We ran PBEsol on a (1 0 0)-oriented tetragonal Np surface (P4/nmm) (9.1 Å slab) and found that its workfunction is 3.64 eV.
We ran HSE06 on Al_{Pt}^{0} in tetragonal Al2PtYZn (I4mm) (calculated in a cell of 25 atoms) and found that its density of states N(E) averaged over approximately EF ± 0.4 eV is 0.353 states/eV per atom.
When v_{O}^{0} (next to 1 Hf and 2 V) in orthorhombic ordered V2Hf0.5Ti0.5O5 (Amm2) (48-atom host supercell, chemical potentials taken from the elemental phases) is calculated with r2SCAN (remark: doubtful: two programs disagree under PBEsol), the energy of formation is 6.28 eV.
We ran HSE06 on a (1 0 0)-oriented tetragonal BrEuH surface (P4/nmm) (8.1 Å slab) and found that its calculated energy band gap is 2.39 eV.
We ran HSE12s on orthorhombic GePtSiTi2 (Pmc2_1) and found that its calculated energy band gap is 0.00 eV.
We ran LAK on tetragonal LaO4Pd2 (I4_1/a) and found that its density of states N(E) averaged over approximately EF ± 0.4 eV is 0.543 states/eV per atom.
When SrCa3Ge2 (Pmc21) is calculated with PBEsol, the calculated smallest valence-to-conduction band gap at the same k-point is 0.342 eV.
When a (11-20)-oriented hexagonal N2PSnTi4 surface (P-6m2) (6.2 Å slab) is calculated with HSE06, the calculated energy band gap is 0.00 eV.
When a free-standing 2D crystal of monoclinic CaPS3 (C2/m) (2-layer-thick film) is calculated with rev-vdW-DF2, the cleavage energy Ecl is 0.23 J m-2.
We ran HSE06 on O_{i}^{0} in monoclinic ordered Ta0.5Nb1.5Co3Cu (Cm) (36-atom host supercell, chemical potentials taken from the elemental phases) (remark: doubtful: it includes the strain energy of another functional's geometry) and found that its energy of formation is -3.29 eV.
We ran HSE06 on a (11-20)-oriented slab of Al4IrNi2Rh (roughly 8 Å in thickness, a {110} face of the cubic parent, outermost aluminum substituted with cobalt) and found that its total magnetic moment per atom is 0.77 μB/atom.
When SrZnCl4 (I41/a) is calculated with r2SCAN, the calculated energy band gap is 5.23 eV.
We ran DD-RSH-CAM on orthorhombic Fr2O4TaTl (Imm2) and found that its calculated largest energy gap near the Fermi level is 6.229 eV and its calculated occupied-unoccupied gap is 6.229 eV.
We ran HISS on Hf_{Zr} (site 1 of 2) in rhombohedral C5Ti2WZr2 (R3m) (1/8 substitution) and found that its density of states N(E) averaged over approximately EF ± 0.4 eV is 0.161 states/eV per atom.
We ran r2SCAN on monoclinic ordered Ta0.5Nb0.5P (Pc) and found that its lattice constant a is 4.711 Å, its cell length b is 9.421 Å and its lattice parameter c is 6.181 Å.
When a (11-20)-oriented trigonal CaGe2In2 surface (P-3m1) (8.9 Å slab) is calculated with TM (remark: doubtful: it includes the strain energy of another functional's geometry), the γ_surf is 0.79 J m-2.
When Br_{S} (site 2 of 6) in a sheet of ordered W0.8Mo0.2S1.2Te0.8 (1/18 substitution) is calculated with PBEsol (remark: doubtful), the energy of substitution is 1.60 eV.
When Ag substituting for Ir in TiIr2Al (I4/mmm) (1 in 16) is calculated with r2SCAN, the energy of substitution is 2.56 eV.
We ran PBEsol on a (10-11)-oriented rhombohedral Pd3Sn4 surface (R-3m) (7.3 Å slab) and found that its workfunction is 4.30 eV.
When a (11-20)-oriented hexagonal Pt2SnU surface (P6_3/mmc) (6.2 Å slab) is calculated with PBEsol, the mean nearest-neighbor separation is 2.688 Å, the height difference between the highest and lowest nuclei in the film is 4.514 Å and the minimum interatomic distance is 2.638 Å.
We ran MS2 on Sc3Sn4Si (P-6) (remark: doubtful: it includes the strain energy of another functional's geometry) and found that its mixing energy relative to Sc3Si5 and Sc3Sn5 in the P-62m structure is 19.36 meV per atom.
We ran HSEsol on Ta_{Zr} in hexagonal Hf6MnZr2 (P-62m) (1/6 substitution) and found that its density of states N(E) averaged over approximately EF ± 0.4 eV is 0.879 states/eV per atom.
We ran HISS on a (1 0 0)-oriented tetragonal Co3MoNi4 surface (I4/mmm) (6.9 Å slab) and found that its calculated energy band gap is 0.00 eV.
We ran HSEsol+SOC on tetragonal Al4NbRu5 (P4/mmm) and found that its density of states N(E) averaged over approximately EF ± 0.2 eV is 0.434 states/eV per atom.
We ran r2SCAN on a (11-20)-oriented rhombohedral Ag2Ca2Ge2La surface (R-3m) (11.4 Å slab) and found that its workfunction is 3.23 eV.
When Ti4N3 (I4/mmm) is calculated with MS-B86bl (remark: doubtful: it includes the strain energy of another functional's geometry), the formation energy per atom is -1.48 eV atom⁻¹.
When V_{Al}^{0} (13-fold site) in tetragonal Al4Ir3Pt (P4/mmm) (32-atom host supercell, chemical potentials taken from the elemental phases) is calculated with r2SCAN, the energy of formation is 2.37 eV.
We ran HSE06 on the (111) surface of L12 YPd3 (Pm-3m) (4.7 Å film) (remark: doubtful: it includes the strain energy of another functional's geometry) and found that its γ_surf is 1.36 J m-2.
When the (101) surface of Zr5Te4 (I4/m) (7.2 Å film) is calculated with HSE06 (remark: doubtful: it includes the strain energy of another functional's geometry), the γ_surf is 1.19 J m-2.
We ran HSE06 on a (11-20) film of AgInSe2 (about 9 Å thick (on the ordered crystal's own axes), with Te for the outermost Se) and found that its calculated energy band gap is 1.45 eV.
When tetragonal N4Nb2TaTi (P4mm) is calculated with r²SCAN+D3(BJ)-ATM, the calculated energy band gap is 0.00 eV.
When a sheet of CdSn7O8 (Pmm2) (2 layers) is calculated with HSE06, the calculated smallest valence-to-conduction band gap at the same k-point is 0.724 eV.